{"formula": "iridium oxide", "sg": "P4_2/mnm", "case": "Ru impurity, rich limits set by the pure elements or spontaneous vacancies, ignoring other compounds", "xc": "optB86b-vdW on r2SCAN geometries", "remark": "the same calculation in r2SCAN missed its lab check; this route is in doubt", "equilibrium activation energy of diffusion by Ir vacancies, from its most stable site (Ir-rich) [eV]": 7.42, "equilibrium activation energy of diffusion by Ir vacancies, from its most stable site (O-rich) [eV]": 4.58}